First-principles data

[rev-vdW-DF2//r2SCAN+rVV10] bare W(110), reaction [C6H13S]* + HfCl4 → Cl* + [C6H13S]HfCl3 at a full inhibitor layer of hexanethiol (bound by HexSH → C6H13S* + ½ H2; 6.1 per nm²), less one molecule per cell,, 1.48 nm² cell (remark: not checked against measurements; from a constrained structure, not a true saddle; the reference layer relaxed to a lower form; the top may be a constrained point on the way into the layer): ETS relative to the separated reactants = 1.86 eV
[r2SCAN with spin–orbit coupling] Pd3Be (Cmcm), r2SCAN structure, axes a < c < b: Sharvin conductance per unit area through the (001) plane = 0.530 ×10¹⁵ S/m², Sharvin conductance per unit area through the (100) plane = 0.737 ×10¹⁵ S/m², Sharvin conductance per unit area through the (010) plane = 0.562 ×10¹⁵ S/m², Sharvin conductance per unit area through the (110) plane = 0.713 ×10¹⁵ S/m², Sharvin conductance per unit area through the (101) plane = 0.701 ×10¹⁵ S/m², Sharvin conductance per unit area through the (011) plane = 0.525 ×10¹⁵ S/m²
[DD-r2SCAN] c-Si, Be at an interstitial site, total magnetic moment 1 μB for q = +1 and 0 μB for q = 0, metastable configuration at q = 0 (remark: such barriers missed their lab check, and real ones can be far lower): Marcus barrier for electron capture in charge state +1 = 0.18 eV, classical barrier for hole capture at charge state 0 (configuration-coordinate diagram) = 1.79 eV
[r2SCAN+rVV10] clean (010)-oriented NiSi surface (Pnma convention, b shorter than a and c), surface Ni atom (bonded to 4 Si, and to Cl and Ta of the adsorbate; 0.3 Å above the adsorbate-free surface's top heavy atom) beside intact adsorbed TaCl5, at a coverage of 0.89/nm² (remark: the thin slab distorts; the surface is metastable, as it has a lower form; at best metastable, as a reacted form is lower): shortest Ni–Si bond = 2.26 angstrom, maximum Ni–Si bond length = 2.40 angstrom, r(Ni_surf–Cl_ads) = 2.26 angstrom, r(Ni_surf–Ta_ads) = 2.92 angstrom
[transition-state theory on r2SCAN+rVV10 (no better than guessing on published processes)] bare Ru(0001) as against amorphous SiO₂ with 4.1 × 10¹⁴ OH/cm², initial uptake of MoOF4 with no inhibitor, P_prec = 10 Pa (remark: this method missed its lab check on sticking probabilities; first steps on ideal surfaces, not a film's selectivity; one patch of a glass that a learned potential made; the slab has a lower form; this approach missed its lab check on selectivity; uptake on Ru(0001) may be too high): log10 of the ratio of the uptake rate on Ru(0001) to that on SiO₂ at 250 °C = 0.0, log10 of the ratio of the uptake rate on Ru(0001) to that on SiO₂ at 400 °C = 0.5
[r2SCAN] amorphous indium gallium zinc oxide with an atomic ratio of In:Ga:Zn = 2:1:1, Zn atom (bonded to 4 O; 3.14 Å from the defect) at interstitial H (charge -1; as a hydroxyl; nearest metals In at 2.6 Å, Zn at 2.6 Å, In at 2.6 Å, In at 2.6 Å and Zn at 2.7 Å) (remark: such values missed their lab check; a learned potential made the glass; it may ionize in a larger cell; metals trap two of the electrons, and in HSE06 such forms are almost never as stable as charge +1): ⁶⁷Zn NQCC (C_Q) = 25.8 MHz, EFG asymmetry parameter η = 0.87
[transition-state theory on rev-vdW-DF2//r2SCAN+rVV10] hydroxylated monoclinic ZrO₂(-111) with 4.5 bridging OH nm⁻², reaction O-H* + RuCpEt(CO)2 → O-Ru(C5H5)(CO)2* + C2H6 (RuCpEt(CO)2 = dicarbonyl(cyclopentadienyl)(ethyl)ruthenium), in-plane cell area 1.33 nm², pressure of the gas 10 Pa (remark: this method missed its lab check on sticking probabilities; the saddle may be that of another motion; with estimated vibrations): log10 of the rate constant from the adsorbed state in s⁻¹ at 250 °C = -1.7
[r2SCAN+rVV10] freestanding anatase (I41/amd) TiO₂ (001) slab with 3 cation layers, adsorbate-free (remark: not checked against measurements; the k-mesh can miss a band edge): IP (average of both sides) = 6.83 eV, mean electron affinity of the two faces = 4.30 eV, computed bandgap (counting any surface states) = 2.54 eV
[optB88-vdW//rev-vdW-DF2] the reaction Mo((CH3)3CN)2Cl2* + B* → Mo((CH3)3CN)2Cl* + BCl* on Mo(110) (remark: the same calculation in rev-vdW-DF2 missed its lab check; the barrier may be far too high, as the path may not begin at the reactant's lowest pose): activation energy relative to the separately adsorbed reactants = 1.19 eV
[RPBE-D3//r2SCAN+rVV10] WCl₆ on the hydroxylated (-111) facet of monoclinic-phase HfO₂ bearing both terminal (2.3 nm⁻²) and bridging (2.3 nm⁻²) OH, non-dissociative adsorption, θ = 0.76 nm⁻² (remark: not checked against measurements; at best metastable, as a reacted form is lower in r2SCAN+rVV10; a bond of the surface opens): electronic adsorption energy ΔE_ads, exothermic negative = -0.66 eV
[PBEsol] β-Si3N4(0001) with 6.0 NH2 and 6.0 NH per nm², band of the C-H stretch of CH bonded to two C and Hf (8 modes per cell) at the reacting site after the step N-H* + Hf(MeCp)2Me(OMe) → N-Hf(MeCp)2(OMe)* + CH4, 1.5 nm² cell (remark: such values missed their lab check in r2SCAN+rVV10; the product may have lower forms): intensity-weighted average harmonic wavenumber = 3144 cm⁻¹
[r2SCAN+rVV10//rev-vdW-DF2] CH₃CH₂CH₂CH on a C54 TiSi₂(131) surface terminated by both Si and Ti atoms (indexed with a < b < c) (remark: the same calculation in rev-vdW-DF2 missed its lab check): formation energy with CH₄(g) and H₂(g) as reference states = 2.10 eV
[r2SCAN] amorphous In-Ga-Zn oxide (In:Ga:Zn = 1:1:4), Zn atom (bonded to 6 O; to 4 O without the defect; 2.66 Å from the defect) at interstitial H (charge -1; as a hydroxyl; nearest metals Zn at 2.2 Å, Zn at 2.7 Å, In at 2.7 Å, Zn at 2.7 Å and Zn at 2.8 Å) (remark: not checked against measurements; a learned potential made the glass; it may ionize in a larger cell; metals trap two of the electrons, and in HSE06 such forms are almost never as stable as charge +1; without the cell's charged background, about 0.2 eV higher per unit of positive charge; with the core hole its sign may differ): Zn 1s BE shift (initial state only) vs. mean Zn BE of the defect-free film = -0.40 eV, change in the atom's initial-state Zn 1s binding energy on introducing the defect = -0.50 eV
[LAK on r2SCAN geometries] non-crystalline Ga-Zn oxide of metal composition Ga:Zn = 2:1, O atom (bonded to 2 Ga and 1 Zn; 3.13 Å from the defect) at an O vacancy (charge +2; the missing O was bonded to 3 Ga; nearest metals Ga at 2.0 Å, Ga at 2.2 Å, Ga at 2.4 Å, Zn at 3.1 Å and Ga at 3.1 Å) (remark: such values missed their lab check; a learned potential made the glass): ¹⁷O C_Q = 4.35 MHz
[LDA] polar orthorhombic (Pca21) HfO2 with La on 6.25% of the cation sites, Gd on 6.25% of the cation sites and compensating vacancies on 3.12% of the O sites, stress-free, one quasi-random Hf28La2Gd2O62 cell, single domain, axis 1 the long one and 3 along the polarization as counted from fluorite (remark: not checked against measurements): elastic stiffness C11 = 362 GPa, elastic stiffness C22 = 392 GPa, elastic stiffness C33 = 394 GPa, elastic stiffness C23 = 147 GPa, elastic stiffness C13 = 132 GPa, elastic stiffness C12 = 158 GPa
[transition-state theory on rev-vdW-DF2//r2SCAN+rVV10] α-cristobalite SiO₂(101) with 4.9 single Si-OH groups per nm², reaction O-AlCl2* + H2O → O-AlCl(OH)* + HCl (co-reactant's ligand exchange; following O-H* + AlCl3 → O-AlCl2* + HCl; the grafted Al is bonded to one O and one OH of the surface), A = 1.63 nm² per surface cell (remark: r2SCAN+rVV10 missed its lab check on barriers; a higher saddle may lie on the way; the products lie above the transition state): log10(rate/s⁻¹) per free site from the gas at 1 Torr, 200 °C = -0.4, log10(rate/s⁻¹) per free site from the gas at 1 Torr, 300 °C = -0.1, log10(rate/s⁻¹) per free site from the gas at 1 Torr, 400 °C = 0.2, log10(k/s⁻¹) from the adsorbed state at 100 °C = -2.5, log10(k/s⁻¹) from the adsorbed state at 200 °C = 0.7, log10(k/s⁻¹) from the adsorbed state at 300 °C = 2.8
[r2SCAN+rVV10] perovskite SrTiO₃:Ca (4 Ca_Sr per 8 f.u.), single SQS, (001) film under -1% biaxial strain, space group Pm, pseudocubic axes a ≤ b (remark: not checked against measurements; the perovskite cell's tilts and polarity may come from its cation order; for one orientation of the dopants; the cell is polar, so this may be a frozen ferroelectric's response; omits the quantum motion that keeps real SrTiO3 non-polar; includes local shifts around the defects): point-charge polarization with formal ionic charges = 16.3 μC cm⁻²
[CCSD(T)//ωB97X-D3(BJ)] the gas-phase dissociative electron attachment e⁻ + Rh(PF3) → Rh + PF3⁻ (remark: not checked against measurements; a ground state's spin is unsure; an atom's spin-orbit lowering may be too small): thermochemical threshold at 0 K = 2.68 eV
[PBEsol] Li and In co-doped wurtzite ZnO (4.17% and 4.17% of cation sites, respectively), σ = 0, single SQS configuration, Zn₄₄Li₂In₂O₄₈ (remark: not checked against measurements): kt^2 = 8.1 %
[harmonic transition-state theory on r2SCAN+rVV10//rev-vdW-DF2] Al(CH₃)₂I(ads) → Al(CH₃)I(ads) + CH₃(ads) on γ-TiAl(110) with Al termination (remark: the same calculation in rev-vdW-DF2 missed its lab check on barriers; the slab's lower magnetic state isn't used; a reactant or product has no intact minimum): log₁₀(k_−1/s⁻¹), reverse step, per site with θ = 1 for each reacting adsorbate, T = 300 °C = 12.0
[r2SCAN+rVV10] Cl/Si(001)-(2×1) surface, reaction BH3(g) + Cl* → BH2* + HCl(g) (exchange with a surface group; the two bonds swap partners) at a surface Ge atom next to Si, in-plane supercell area of 2.36 nm²: zero-point energy correction to the activation barrier from the adsorbed state = -0.11 eV, zero-point energy correction to the transition-state energy relative to the separated reactants = 0.00 eV, zero-point correction to the adsorption energy of the unreacted molecule = 0.11 eV, zero-point contribution to the reaction energy, with reactants and products each at infinite separation = -0.01 eV
[r2SCAN] single oxygen vacancy with an added NH unit near the amorphous SiO₂/amorphous InGaZnO₄ heterointerface, 3.3 Å into the a-InGaZnO₄ from interface 1 (remark: one site in one model; shallow levels aren't counted; the passivant doesn't stay bonded at the defect; includes a wider rearrangement of the stack): lowest-formation-energy charge state with the Fermi level at the valence band edge of amorphous InGaZnO₄ = 4 e, stable charge state at the CBM of amorphous InGaZnO₄ = 0.00 e
[r2SCAN molecular dynamics] aluminum nitride (AlN) (P6₃mc), primary knock-on nitrogen atom, wurtzite-type, 192-atom supercell at 0 K, one trajectory, recoil atom 4-fold coordinated by Al, launched with 39.1 eV along [-0.37 1 -0.63 0.32], 20° from head-on with a bonding partner, Al atom 1.8 Å along the launch line and 0.7 Å off it: excess potential energy over the defect-free crystal at t = 26.28 fs = 20.33 eV, excess potential energy over the defect-free crystal at t = 38.49 fs = 26.14 eV, excess potential energy over the defect-free crystal at t = 58.23 fs = 29.71 eV, excess potential energy over the defect-free crystal at t = 88.74 fs = 24.72 eV, excess potential energy over the defect-free crystal at t = 129.55 fs = 22.81 eV, excess potential energy over the defect-free crystal at t = 196.36 fs = 18.74 eV
[r2SCAN+rVV10] clean Si-Co-Si trilayer-terminated CoSi₂(111), surface Co atom (bonded to 2 H and 7 Si; 0.3 Å below the adsorbate-free surface's top heavy atom) beside reacted H2 (split into 2 × H (on Co and Si)), at a coverage of 0.91/nm² (remark: other products may be lower): d(Co–H) = 1.57 angstrom, shortest Co–Si bond = 2.28 angstrom, maximum Co–Si bond length = 2.53 angstrom
[detailed balance with unit sticking on r2SCAN+rVV10//rev-vdW-DF2] Al(CH₃CH(CH₂)CH₃)F₂ on the Al/Ni-terminated NiAl(110) surface (remark: the same calculation in rev-vdW-DF2 missed its lab check on binding energies): log10 of the desorption rate constant in s⁻¹ at 200 °C = -4.5, log10 of the desorption rate constant in s⁻¹ at 300 °C = -0.6, log10 of the desorption rate constant in s⁻¹ at 400 °C = 2.1
[r2SCAN+rVV10] Y-doped tetragonal (P42/nmc) Hf₀.₅Zr₀.₅O₂ with Y on 6.25% of cation sites and compensating vacancies on 1.56% of O sites, in-plane cell vectors of the polar phase's (001) plane scaled by +1% biaxial strain, own orientation of lowest energy, one special quasi-random Hf₁₅Zr₁₅Y₂O₆₃ cell (remark: the tetragonal cell is distorted, and is tetragonal only on average): mean net Bader charge of Y = 2.26 e, mean net Bader charge of Hf = 2.73 e, mean net Bader charge of Zr = 2.69 e, mean net Bader charge of O = -1.36 e
[LAK] ZrPtGa intermetallic (P-62c), after r2SCAN structural relaxation: average Fermi velocity = 2.69 ×10⁵ m/s
[r2SCAN] amorphous InGaZnO4 of low density (5.24 g/cm³), Zn atom (bonded to 3 O; to 4 O without the defect; 2.79 Å from the defect) at an O vacancy holding one H (charge -1; as H on metal; the missing O was bonded to 1 In and 2 Zn; nearest metals Zn at 1.9 Å, In at 2.4 Å, Zn at 2.8 Å, Ga at 3.2 Å and Ga at 3.4 Å) (remark: such values missed their lab check; a learned potential made the glass; metals trap two of the electrons, and in HSE06 such forms are almost never as stable as charge +1): ⁶⁷Zn NQCC (C_Q) = 52.1 MHz, EFG asymmetry parameter η = 0.11
[HSE06 on r2SCAN+rVV10 geometries] Pca2₁ ZrO₂ with 3.12% Sr on cation sites, compensated by vacancies on 1.56% of O sites, uniform cation-plane-crossing switching path through Pbcm (oxygen crosses), (111) film, ε_biax = +1%, one quasirandom Zr₃₁SrO₆₃ cell (remark: not checked against measurements): energy barrier to polarisation reversal, ΔEb = 162.4 meV per formula unit
[ωB97M-V/SMD//B3LYP-D4 with no outer waters] aqueous [GaCl5]²⁻, trigonal bipyramidal, singlet: lowest Ga–Cl WBI = 0.55, maximum Ga–Cl Wiberg bond index = 0.71
[PBEsol on rescaled r2SCAN geometries] tungsten carbide (WC) (P-6m2), freestanding 1.75-nm-thick (11-20)-oriented thin film, d = 12 ML, current parallel to [1-100], T = 300 K (remark: not checked against measurements; functionals differ widely on its moments): ballistic Landauer conductance per unit width at μ − EF = -0.2 eV = 6.71 G₀/nm, ballistic Landauer conductance per unit width at μ − EF = -0.1 eV = 6.52 G₀/nm, ballistic Landauer conductance per unit width at μ − EF = +0.1 eV = 7.12 G₀/nm, ballistic Landauer conductance per unit width at μ − EF = +0.2 eV = 6.69 G₀/nm
[a collision-limit estimate on PBE0-D3(BJ)] the gas-phase reaction V(NtBu)(NEtMe)3 → V(NtBu)(NEtMe)2 + NEtMe (remark: not checked against measurements): upper-limit estimate of log10(k∞ / s⁻¹) at T = 200 °C = -8.8, upper-limit estimate of log10(k∞ / s⁻¹) at T = 300 °C = -3.6, upper-limit estimate of log10(k∞ / s⁻¹) at T = 400 °C = 0.1